{"compound": "tetragonal TaP (tantalum phosphide)", "space_group": "I4_1md, tetragonal", "system": "unsupported 2.28-nm-thick nanosheet with (001) faces, made, 16 atomic layers, unlike faces with the top one Ta-terminated, 300 K, current along the more conductive in-plane <100> axis, by projection on atomic spheres", "method": "r²SCAN", "remark": "magnetic here, unlike the bulk, perhaps spuriously; functionals differ widely on its moments", "proportion of the total ballistic conductance G_bal in atomic plane 1 from the top (a plane of tantalum) [%]": 29.7, "proportion of the total ballistic conductance G_bal in atomic plane 2 from the top (a plane of phosphorus) [%]": 1.2, "proportion of the total ballistic conductance G_bal in atomic plane 3 from the top (a plane of tantalum) [%]": 13.1, "proportion of the total ballistic conductance G_bal in atomic plane 4 from the top (a plane of phosphorus) [%]": 0.9, "proportion of the total ballistic conductance G_bal in atomic plane 5 from the top (a plane of tantalum) [%]": 8.4, "proportion of the total ballistic conductance G_bal in atomic plane 6 from the top (a plane of phosphorus) [%]": 0.6}
{"compound": "gas-phase dissociation ZrCl4(SMe2)⁺ (in loosely held pieces) → ZrCl4 + Me2S⁺", "method": "ωB97M-V//ωB97X-D3(BJ)", "remark": "not checked against measurements", "dissociation energy (T = 0 K) [eV]": 0.36}
{"compound": "OH-terminated MgO(111) (initial bridging hydroxyl density 13.1 nm⁻²) with HF adsorbed at a coverage of 2.2 nm⁻²", "system": "0.92 nm² cell", "method": "r²SCAN+rVV10", "remark": "a rebuilt layer, which a real surface needn't reach", "ΔE_vac vs. the unmodified surface (referenced to the potential deep in the slab) [eV]": 1.27}
{"compound": "the aqueous oxidation of the Ge-Si bond of GeH2(SiH3)-SiH3 (a cluster model of SiGe) by H2O2 with H3O⁺", "system": "3 further explicit waters, etchant at 1 mol/L, its parts already together, one-step oxidation", "method": "ωB97M-V/SMD//B3LYP-D4", "remark": "this method missed its lab check; probably too high, as this functional overestimates saddles with a long O-O bond", "Gibbs energy of the transition state relative to the separated reactants (Ge-O forms, Si-O forms, Ge-Si breaks, O-O breaks and 2 H transfers, 25 °C) [kJ/mol]": 143.8}
{"compound": "cation-codoped polar orthorhombic ZrO2 containing La (6.25% of cation sites) and Nb (6.25% of cation sites)", "system": "(001) film at 0% biaxial strain, one quasi-random Zr28La2Nb2O64 cell", "method": "LDA", "remark": "not checked against measurements", "a [Å]": 5.231, "unit-cell parameter b [Å]": 5.052, "lattice constant c [Å]": 5.065}
{"compound": "one W atom on free-standing monolayer h-BN with a 21.8° tilt boundary of pentagons and heptagons, with B-B bonds", "system": "where it lands from above, in a periodic sheet of 96 atoms", "method": "r²SCAN+rVV10", "remark": "the cell has a second, opposite boundary", "E_HOMO − E_vac (atom side) [eV]": -4.23, "lowest unoccupied molecular orbital (LUMO) energy with respect to the vacuum on the atom's side of the sheet [eV]": -2.63}
{"compound": "beta-silicon nitride", "space_group": "P6_3/m, hexagonal", "system": "(Mg_Si–H_i) defect complex, charge -1, C1 symmetry, local vibrational mode: the 2nd highest of 3 found about its light atoms, a bend or wag of H across its bond to N", "method": "r²SCAN", "remark": "further local modes may be missing", "ν_harm [cm⁻¹]": 1378, "harmonic frequency ω with nitrogen-15 substituted for one nitrogen-14 atom at a distance of 1.04 Å from the defect's hydrogen [cm⁻¹]": 1374}
{"compound": "monoclinic InGaZnO4 (IGZO)", "space_group": "P2/m, monoclinic", "system": "Zn_In, with its cations ordered, on the In site with 6 O neighbours at a mean 2.19 Å, net spin 1 μB at charge 0 and 0 μB at charge -1, in a metastable form at charge -1", "method": "HSE06", "ΔQ (0/-1) [amu^½ Å]": 1.41, "maximum ionic displacement between the 0 and -1 charge states [Å]": 0.09}
{"compound": "the gas-phase dissociative electron attachment e⁻ + SnHI → SnI + H⁻", "method": "B2GP-PLYP-D3(BJ)//ωB97X-D3(BJ)", "remark": "not checked against measurements", "thermodynamic threshold (T = 0 K) [eV]": 1.87}
{"compound": "gaseous ZnEt(OH)", "system": "name: ethyl(hydroxo)zinc", "method": "ωB97M-V//ωB97X-D3(BJ)", "C 2p character of the orbital vacated on vertical ionization [%]": 58, "O 2p character of the orbital vacated on vertical ionization [%]": 17, "H 1s character of the orbital vacated on vertical ionization [%]": 11, "Zn 4s character of the orbital vacated on vertical ionization [%]": 9, "rms radius of the hole orbital for vertical ionization [Å]": 1.9}
{"compound": "wurtzite Al0.75Sc0.25N with Zr on 6.25% of the cation sites and compensating vacancies on 2.08% of the cation sites", "system": "stress-free, one quasi-random Al32Sc12Zr3N48 cell", "method": "r²SCAN+rVV10", "remark": "this method missed its lab check", "ε_xx^∞ (x ⊥ c)": 5.04, "out-of-plane optical dielectric constant (parallel to c)": 5.32}
{"compound": "transfer of one C2H5 group from adsorbed Al(Me-amd)(C2H5)2 to the Al/Co-terminated CoAl(110) surface to leave adsorbed Al(Me-amd)(C2H5)", "system": "Me-amd: N,N'-dimethylacetamidinate", "method": "RPBE//rev-vdW-DF2", "remark": "this method puts whole depositions too far uphill", "reaction energy with each species adsorbed separately [eV]": -0.66}
{"compound": "monoclinic zirconia", "system": "H_i, charge 0, spin 1/2, about C1 symmetry, nucleus: Zr with 7 O at 2.05 to 2.30 Å, 5.71 Å from the atom with the most spin", "method": "PBEsol on HSE06 geometries", "remark": "hardly checked against measurements for such a metal; this charge is never the stable one; the orbital term is left out, and may be large; the isotropic part lacks core polarization", "⁹¹Zr dipolar hyperfine term T (A∥ = a_iso + 2T) [MHz]": 0.57}
{"compound": "the aqueous cleavage of the Si-O bond of Si(OH)-O at a corner of the cube Si8O12, whose other corners bear H (a cluster model of SiO2) by HF with H3O⁺", "system": "3 further explicit waters, etchant at 1 mol/L, its parts already together, associative path", "method": "B3LYP-D4/C-PCM", "remark": "this method missed its lab check", "free energy rise between the two structures that determine the ωB97M-V barrier (25 °C) [kJ/mol]": 86.6}
{"compound": "gaseous GeH3F", "system": "name: fluorogermane", "method": "PBE0-D3(BJ)//ωB97X-D3(BJ)", "vertical IP [eV]": 12.20}
{"compound": "gaseous NiF3⁺", "system": "quintet, cation of: nickel trifluoride", "method": "ωB97X-D3(BJ)", "remark": "a ground state's spin is unsure", "distance from the Ni centre to the nearest ligand F atom [Å]": 1.643, "largest Ni–F separation between centre and ligand [Å]": 2.233, "smallest F–Ni–F bond angle [°]": 95, "largest fluorine–nickel–fluorine bond angle [°]": 169}
{"compound": "[Ga(H2O)6]³⁺(aq) + C6H5O3⁻(aq) ⇌ [Ga(C6H5O3)(H2O)4]²⁺(aq) + 2 H2O", "system": "ligand, in any protonation state: maltolate", "method": "ωB97M-V/SMD//B3LYP-D4 with 12 explicit outer waters", "remark": "this method missed its lab check; the method's mean absolute error on like measurements is 1.8 log units", "log10 of the stability constant at 25 °C": 14.3, "ΔG° of reaction at 25 °C [kJ/mol]": -81.8}
{"compound": "breaking of the Si–N bond by aqueous H3PO4 in a Si(OSiH3)2(OH)-NHSiH3 cluster representing silicon oxynitride", "system": "3 further explicit waters, etchant at 1 mol/L, associative path", "method": "ωB97M-V/SMD//B3LYP-D4", "remark": "this method missed its lab check", "Gibbs energy change ΔG for forming the prereaction complex from the separated reactants at 25 °C [kJ/mol]": 31.1, "G(TS1) − G(separated reactants) for Si–O formation at 25 °C [kJ/mol]": 39.7, "ΔG of the adduct intermediate with respect to the separate reactants at 25 °C [kJ/mol]": 11.5, "G_rel(TS2) at 25 °C (Si–N bond rupture, isolated reactants = 0) [kJ/mol]": 16.6, "relative free energy of the product complex (PC) at 25 °C, with the sum of the isolated reactants set to zero [kJ/mol]": -29.9}
{"compound": "Ru(0001)-(2×2) with 0.25 ML of O in hcp sites", "system": "surface Ru atom (bonded to H and 9 Ru; 1.2 Å below the adsorbate-free surface's top heavy atom; one of 2 alike) beside intact adsorbed SiMe2(NMe2)2, coverage 0.99 per nm²", "method": "r²SCAN+rVV10", "Ru-H bond distance [Å]": 1.94, "shortest Ru-Ru bond distance [Å]": 2.56, "longest Ru–Ru bond length [Å]": 2.71}
{"compound": "interstitial Cu in amorphous ZrO2", "system": "charge +2, mean over cells", "method": "DD-PBE0 on r²SCAN geometries", "remark": "not checked against measurements; a learned potential made the glass", "barrier to diffuse 10 Å from its lowest-energy site [eV]": 2.82}
{"compound": "ordinary oxygen site in the vicinity of the interface of amorphous HfO2 on amorphous InGa3Zn2O8", "system": "4.0 Å into the amorphous InGa3Zn2O8 from interface 2, total charge +1, reaction: O-H → H on another O, sought towards the channel's middle", "method": "HISS + transition-state theory with a kT/h prefactor", "remark": "one path at one site in one model; not checked against measurements", "log10(k_f/s⁻¹) with zero-point energy correction at 125 °C": -2.7, "log10(k_f/s⁻¹) with zero-point energy correction at 400 °C": 3.9}
{"compound": "aqueous cleavage of the Si-O bond of SiF3-OSiH3 (a cluster model of SiO2) by water (helped by NH4⁺)", "system": "3 further explicit waters, etchant at 1 mol/L, associative path", "method": "ωB97M-V/C-PCM//B3LYP-D4", "remark": "this method missed its lab check", "Gibbs energy change ΔG for forming the prereaction complex from the separated reactants at 25 °C [kJ/mol]": 33.5, "G(TS1) − G(separated reactants) for Si–O formation at 25 °C [kJ/mol]": 37.9, "Gibbs free energy of the first intermediate (adduct) relative to the separated reactants at 25 °C [kJ/mol]": 25.5, "TS2 free energy referenced to the free reactants (H-transfer step, T = 25 °C) [kJ/mol]": 35.0, "G_rel of intermediate 2 (adduct, 25 °C, reference: reactants at infinite separation) [kJ/mol]": 36.9, "Gibbs free energy of TS3 (H transfer) relative to the separated reactants at 25 °C [kJ/mol]": 52.3}
{"compound": "elementary step CH3OH* → CH3* + OH* on Ni-terminated δ-phase Ni2Si(100) (b < a < c setting)", "method": "rev-vdW-DF2", "remark": "not checked against measurements", "reaction energy with each species adsorbed separately [eV]": -0.72}
{"compound": "isolated system of one neutral krypton atom and one neutral niobium atom", "system": "lowest electronic state found, relative to the separate atoms", "method": "scalar-relativistic r²SCAN", "remark": "not checked against measurements", "energy relative to the separated atoms at R = 0.7 Å [eV]": 722.2, "energy relative to the separated atoms at R = 0.8 Å [eV]": 455.3, "energy relative to the separated atoms at R = 0.9 Å [eV]": 296.5, "energy relative to the separated atoms at R = 1 Å [eV]": 196.0, "energy relative to the separated atoms at R = 1.1 Å [eV]": 131.0, "energy relative to the separated atoms at R = 1.2 Å [eV]": 88.53}
{"compound": "tetragonal CuAl2 (copper dialuminide)", "space_group": "I4/mcm, tetragonal", "system": "migration of a lattice Al atom into a neighboring V_Al site, 3.19 Å jump with fractional vector 0.18, -0.5, 0", "method": "LAK + a wind-force scattering model", "remark": "the same calculation in r2SCAN missed its lab check", "electromigration wind-force coefficient K, Z*_wind × ρ, with j parallel to the jump vector (negative = force in the direction of electron flow) [micro-ohm cm]": -142}
{"compound": "the third transition state in the aqueous cleavage of the B-N bond of B(OH)2-NHBH2 (a cluster model of boron nitride) by acid hydrolysis with H3O⁺", "system": "3 further explicit waters, etchant at 1 mol/L, associative path; at this point: B-N breaks and H transfer", "method": "ωB97M-V/SMD//B3LYP-D4", "B(central)–N(leaving) Wiberg index": 0.36, "IAO partial charge of the central B [e]": 0.94, "leaving N atom charge (IAO) [e]": -0.77}
{"compound": "the gas-phase dissociative electron attachment e⁻ + Ru(EtCp)Me(CO)2 → Ru(EtCp)(CO)2 + CH3⁻", "method": "ωB97M-V//ωB97X-D3(BJ)", "remark": "not checked against measurements", "thermodynamic threshold (T = 0 K) [eV]": 2.29}
{"compound": "hydroxylated monoclinic HfO2(001), with 7.6 bridging OH per nm²", "system": "reaction O-H* + O-HfCl3* → (O)2HfCl2* + HCl (later ligand exchange; following O-H* + HfCl4 → O-HfCl3* + HCl; the grafted Hf is bonded to two O and one OH of the surface; one surface proton has also moved), 1.06 nm² cell", "method": "ωB97M-V//r²SCAN+rVV10", "remark": "not checked against measurements; may be largely strain", "reaction energy to the separated products [eV]": 1.99, "energy of reaction to the adsorbed products (desorption not included) [eV]": 1.51, "desorption energy of the gas-phase product [eV]": 0.48}
{"compound": "Si0.5Ge0.5(100)(2×1) at 1 ML H coverage (one H on each dimer atom)", "system": "reaction Ge-H* + AsH3 → Ge-AsH2* + H2, 1.22 nm² cell", "method": "HSE06-D3(BJ)//r²SCAN+rVV10", "remark": "not checked against measurements; one random arrangement of the alloy", "reaction energy with the products still adsorbed, referenced to the separated reactants [eV]": -0.67, "reaction energy including product desorption, relative to the separated reactants [eV]": -0.61, "E_des of the gaseous product [eV]": 0.06}
{"compound": "gas-phase reaction TaF5(OH2) → TaF5 + H2O", "method": "PBE0-D3(BJ)", "d(Ta-O) to the leaving ligand in the reactant [Å]": 2.267, "sum of Wiberg-Mayer bond orders to the leaving ligand": 0.30, "relaxed force constant of the dissociating bond [N/m]": 95, "Σq_Bader over the atoms of the leaving ligand, reactant state [e]": 0.08, "ΔE_elec for dissociation into unrelaxed fragments [kJ/mol]": 119}
{"compound": "formation of the GeI⁺/H⁻ ion pair in electron collisions with free GeHI molecules", "method": "ωB97M-V//ωB97X-D3(BJ)", "remark": "not checked against measurements", "thermodynamic threshold (T = 0 K) [eV]": 9.17}
{"compound": "Ga2O3 (amorphous)", "system": "Ga atom (bonded to 4 O at 1.82 to 1.88 Å) (the highest in coupling of 3 such), defect-free, quenched sample 4", "method": "LAK on r²SCAN geometries", "remark": "such values missed their lab check; a learned potential made the glass", "⁷¹Ga quadrupolar coupling constant C_Q [MHz]": 14.2}